DFT results

Formula & Symmetry & System & Method & Remark & Result \\
\hline
Y$_2$SeO$_6$ & #121 & lattice fixed to that of Y$_2$SO$_6$ & GW (G₀W₀@r²SCAN) & - & calculated band gap 6.68 eV \\
Cd$_3$HgS$_4$ & #38 & (010) in-plane biaxial strain of +0.75% & HSE06 hybrid DFT & - & longest distance from Hg to its first shell of neighbours 2.628 Å; strain normal to the (010) plane -0.904 % \\
TiW2Mo4Al & R3m & -2% uniaxial strain along [0001] & PET-OMat-S (machine-learned potential) & - & volume 15.6 Å³/atom \\
IrRu$_7$ & #225 & under +2.25% shear between [110] and [001] & TM & - & density of states within about 0.2 eV of the Fermi level 1.005 states/eV per atom \\
MgSb2O6 & P-421m & on the lattice of MgBi2O6 & SevenNet-0 (machine-learned potential) & - & bulk modulus 65 GPa \\
cubic Laves phase HfW$_2$ & - & - & PBEsol+SOC & - & density of states within about 0.2 eV of the Fermi level 0.459 states/eV per atom \\
In$_2$Ga$_2$Te$_3$S & #8 & - & vdW-DF2 & doubtful: it includes the strain energy of another functional's geometry & energy relative to the Fmm2 order 0.929 meV/atom \\
W$_2$Ru$_5$Co & #38 & - & HSE06 hybrid DFT & - & bulk modulus 345 GPa \\